Simulation summary

Q: What does DFT-PBEsol give for the (100) surface of Zn2CdO3 (space group Cmc21) (10.1 Å film)?
A: The ionization potential is 6.38 eV.

Q: What does DFT-PBEsol give for CuCdAlS3(010) surface (space group Cm) (5.7 Å thick)?
A: The ionization potential is 5.29 eV.

Q: What does hybrid DFT (HSE06) give for FrCdI3(001) surface (space group C2/m) (6.1 Å thick)?
A: The ionization potential is 6.77 eV.

Task: estimate the rev-vdW-DF2 result for a sheet of SnZnSSe (space group R3m) (3 monolayers) (remark: doubtful).
Answer: ionization potential 5.18 eV

Q: What does PBEsol+SOC give for a (100) film of Ba2CdB2O6 (ca. 8 Å thick)?
A: The ionization potential is 4.24 eV.

Task: estimate the rVV10 result for a sheet of Re2SSeTe2 (space group P-1) (1 layer).
Answer: ionization potential 5.07 eV

Q: What does HSEsol give for K2CdSbH(100) surface (space group P2_1/m) (7.1 Å thick)?
A: The ionization potential is 2.23 eV.

Q: What does HISS give for SrTcO3(100) surface (space group C2/m) (12.2 Å thick)?
A: The ionization potential is 4.69 eV.

Task: estimate the hybrid DFT (HSE06) result for Ba4PBiO(100) surface (space group I4mm) (5.1 Å thick).
Answer: ionization potential 2.13 eV

Q: What does DFT-PBEsol give for the (110) surface of Hg2SeTe (space group Pmn21) (12.0 Å film)?
A: The ionization potential is 5.23 eV.

Task: estimate the hybrid DFT (HSE06) result for the (100) surface of Mg2Zn3Te5 (space group I-4m2) (8.8 Å film).
Answer: ionization potential 5.98 eV

Q: What does DFT (LDA) give for the (110) surface of Ba2GeO2Te2 (space group P21/m) (9.3 Å film)?
A: The ionization potential is 3.36 eV.

Task: estimate the DFT-PBEsol result for GaAl4P4As(100) surface (space group Imm2) (5.8 Å thick).
Answer: ionization potential 5.47 eV

Task: estimate the DFT (LDA) result for zircon-type BiVO4(100) surface (7.3 Å thick).
Answer: ionization potential 7.64 eV

Task: estimate the PBE0@PBE result for a sheet of SnSSe (space group P6_3mc) (3 monolayers) (remark: doubtful).
Answer: ionization potential 7.25 eV

Task: estimate the DFT-PBEsol result for Cd3Hg2Se2Te3(010) surface (space group Cm) (6.7 Å thick).
Answer: ionization potential 5.25 eV